Computed values

Compound & Space group & System & Method & Remark & E$_f$ [eV] \\
\hline
Si2Te & - & neutral Si-on-Te antisite in a sheet, 24-atom cell, Si-rich & r2SCAN+SOC & doubtful: it includes the strain energy of another functional's geometry & 1.46 \\
Al$_3$Cu$_3$Ni$_2$ & P$\bar{6}$2m, No. 189 & neutral missing Cu atom (v$_{\mathrm{Cu}}$), 24-atom cell, chemical potentials of the pure elements & DFT (r2SCAN) & - & 1.02 \\